Computed values

## WC-type NbN, (11-20)-oriented surface, 7.3 Å thick film
PBE results
remark: doubtful: it includes the strain energy of another functional's geometry
surface energy: 3.0 J/m²

## hexagonal La2O2S [P-3m1], (11-20) surface, 6.0 Å film
WC results
electron affinity χ: 1.4 eV